Simulation summary

compound	case	functional	remark	infrared intensity per cell for polarization perpendicular to the surface [km/mol]
β-Si3N4(0001) surface terminated with 6.0 NH2 and 6.0 NH per nm²	band of the antisymmetric N-C stretch of CH3 bonded to N (2 modes per cell) at the reacting site before the step N-Hf(NH2)(NMe2)2* + NH3 → N-Hf(NH2)2(NMe2)* + HNMe2 (earlier: Hf(NMe2)4 binds at N-H and loses NMe2 as HNMe2, then NH3 replaces the grafted group's NMe2 with NH2, releasing HNMe2), cell area 1.5 nm²	r2SCAN+rVV10	not checked against measurements	9.4
α-cristobalite SiO2(101) with 4.9 single silanols per nm²	band of the O-H stretch of hydrogen-bonded OH bonded to La and Si (one mode per cell) at the reacting site after the step La-O-H* + HfCl4 → La-O-HfCl3* + HCl (earlier: LaCp3 binds at O-H and loses Cp as CpH, then H2O replaces the grafted group's Cp with OH, releasing CpH (twice)), 1.6 nm² cell	rev-vdW-DF2	not checked against measurements; the product may have lower forms	430